| formula | space group | case | theory | remark | result |
|---|---|---|---|---|---|
| ordered W0.5Mo0.5O3 | Pmm2 | biaxially strained by +1% in the (010) plane | GGA-PBEsol | - | maximum first-shell Mo–neighbour separation r_max 1.917 Å; strain along the (010) plane normal -0.359 % |
| MnMoO4 | Cmmm | - | LDA | - | maximum first-shell Mo–neighbour separation r_max 1.979 Å |
| W2MoVS8 | Pmm2 | - | PBE+D3(BJ) | - | maximum first-shell Mo–neighbour separation r_max 2.388 Å |
| LiMoPO5 | Pnma | biaxially strained by -0.5% in the (100) plane | LDA | - | maximum first-shell Mo–neighbour separation r_max 2.091 Å; strain along the (100) plane normal 0.177 % |
| TaMo3S8 | Imm2 | -0.5% uniaxial strain along [010] | PBE+D3(BJ) | - | maximum first-shell Mo–neighbour separation r_max 2.410 Å; average transverse strain 0.018 % |
| W2MoSi6 | C222 | at 8 GPa | GGA-PBEsol | - | maximum first-shell Mo–neighbour separation r_max 2.643 Å; dilatation ΔV/V -3.186 % |
| Mo2VReS8 | Pmm2 | - | r²SCAN+D3(BJ) | - | maximum first-shell Mo–neighbour separation r_max 2.415 Å |
| molybdic anhydride | - | nanosheet, ε_biax = -1.5% in plane | GGA-PBEsol | doubtful | maximum first-shell Mo–neighbour separation r_max 2.059 Å |
| WMo2 | Fmmm | biaxially strained by -2% in the (100) plane | GGA-PBE | - | maximum first-shell Mo–neighbour separation r_max 2.728 Å; strain along the (100) plane normal 1.531 % |
| WMo3Se8 | Pmm2 | - | rev-vdW-DF2 | - | maximum first-shell Mo–neighbour separation r_max 2.543 Å |
| Mo3SnS8 | Pmm2 | +2.4% biaxial strain in the (010) plane | PBE+D3(BJ) | - | maximum first-shell Mo–neighbour separation r_max 2.475 Å; strain along the (010) plane normal -1.146 % |
| ordered TaW0.5Mo0.5P2 | Pmm2 | uniaxial strain ∥ [100]: -1% | r²SCAN | - | maximum first-shell Mo–neighbour separation r_max 2.467 Å; average transverse strain 0.266 % |
| ordered Zr0.5Ti0.5MoSi2 | Pmm2 | uniaxial strain ∥ [001]: +1% | r²SCAN | - | maximum first-shell Mo–neighbour separation r_max 2.593 Å; average transverse strain -0.267 % |
| ordered W0.25Mo0.75Te2 | Pmm2 | biaxially strained by -1.6% in the (010) plane | rev-vdW-DF2 | - | maximum first-shell Mo–neighbour separation r_max 2.724 Å; strain along the (010) plane normal 0.835 % |
| ordered MoAs0.75P0.25 | C2 | biaxially strained by +1% in the (100) plane | LDA | - | maximum first-shell Mo–neighbour separation r_max 2.567 Å; strain along the (100) plane normal -0.564 % |
| Mo3ReS8 | Pm | +1.6% biaxial strain in the (001) plane | PBE+D3(BJ) | - | maximum first-shell Mo–neighbour separation r_max 2.448 Å; strain along the (001) plane normal -1.108 % |
| Ti2MoFe | P2/m | +2% uniaxial strain along [001] | GGA-PBE | - | maximum first-shell Mo–neighbour separation r_max 3.123 Å; average transverse strain -0.599 % |
| ordered MoS0.75Te1.25 | Cm | uniaxial strain ∥ [100]: -0.75% | r²SCAN+rVV10 | - | maximum first-shell Mo–neighbour separation r_max 2.738 Å; average transverse strain 0.065 % |
| ordered W0.5Mo0.5O2 | Cm | at 3 GPa | PBE+D3(BJ) | - | maximum first-shell Mo–neighbour separation r_max 2.054 Å; dilatation ΔV/V -4.197 % |
| ordered Ta0.5Nb0.5WMo | Amm2 | biaxially strained by +0.8% in the (100) plane | GGA-PBEsol | - | maximum first-shell Mo–neighbour separation r_max 3.234 Å; strain along the (100) plane normal -0.591 % |
| Zr3NbMo2N6 | Cm | biaxially strained by +1% in the (010) plane | r²SCAN | - | maximum first-shell Mo–neighbour separation r_max 2.396 Å; strain along the (010) plane normal -0.570 % |
| TaMo | Cmmm | - | GGA-PBE | - | maximum first-shell Mo–neighbour separation r_max 2.837 Å |
| TaW2Mo2 | C2/m | biaxially strained by +1.6% in the (001) plane | r²SCAN | - | maximum first-shell Mo–neighbour separation r_max 2.850 Å; strain along the (001) plane normal -1.469 % |
| ZrWMo2N4 | P2/m | uniaxial strain ∥ [010]: +3% | r²SCAN | - | maximum first-shell Mo–neighbour separation r_max 2.243 Å; average transverse strain -0.793 % |